{"formula": "a-HfO₂ with an OH site density of 6.7 sites/nm²", "case": "reaction O-[C3H9Si]* + Y(MeCp)3 → O-Y(MeCp)2* + [C3H9Si]MeCp (Y(MeCp)3 = tris(methylcyclopentadienyl)yttrium) at a full inhibitor layer of (dimethylamino)trimethylsilane (bound by SiMe3(NMe2) + H* → SiC3H9* + C2H7N; 2.5 per nm²), less one molecule per cell,, supercell area of 1.19 nm²", "xc": "r2SCAN+rVV10", "remark": "a spectator ligand has slipped on or left its metal; one patch of a glass that a learned potential made", "Bader charge of the reacting O atom at the transition state [e]": -1.40, "Bader charge of the reacting Si atom at the transition state [e]": 2.87, "Bader charge of the reacting Y atom at the transition state [e]": 2.06, "Bader charge of the reacting C atom at the transition state [e]": -0.50}
{"formula": "a-SiO₂ with an OH site density of 4.1 sites/nm²", "case": "RuO4 adsorbed on a full inhibitor layer of (dimethylamino)dimethyl(octyl)silane (bound by SiMe2(nOct)(NMe2) + H* → SiC10H23* + C2H7N; 2.8 per nm²), less one molecule per cell,, 10 Pa gas pressure, 1.45 nm² cell", "xc": "transition-state theory on HSE06-D3(BJ)//r2SCAN+rVV10", "remark": "not checked against measurements; a better pose may have been missed; one patch of a glass that a learned potential made; the reference layer relaxed to a lower form; the slab has a lower form; with estimated vibrations", "log10 of the equilibrium fractional coverage by the intact molecule, ignoring reactions (250 °C)": -7.5}
{"formula": "bare Ru(0001)", "case": "reaction Co(CO)3(NO) → Co(CO)3* + NO*, 1.01 nm² cell, gas at 10 Pa", "xc": "transition-state theory on rev-vdW-DF2//r2SCAN+rVV10", "remark": "this method missed its lab check on sticking probabilities; the saddle may be that of another motion", "log10 of the rate constant of the reaction from the adsorbed state in s⁻¹ (250 °C)": 8.9}
{"formula": "(0001) surface of wurtzite CoO bearing 5.7 bridging OH groups per square nanometre, representing cobalt native oxide", "case": "reaction O-H* + MoO2Cl2 → O-MoO2Cl* + HCl at a full inhibitor layer of butanethiol (bound by BuSH + OH* → C4H9S* + H2O; 5.7 per nm²), less one molecule per cell,, 10 Pa gas pressure, 1.40 nm² cell", "xc": "transition-state theory on optB88-vdW//r2SCAN+rVV10", "remark": "not checked against measurements; from a constrained structure, not a true saddle; its electronic state is in doubt; the top may be a constrained point on the way into the layer; this method nearly closes the oxide's gap; with estimated vibrations", "Arrhenius activation energy of the reaction from the adsorbed state (400 °C) [eV]": 0.22, "log10 of the rate constant of the reaction from the adsorbed state in s⁻¹ (400 °C)": 10.6, "log10 of the reaction probability per collision (400 °C)": -1.9}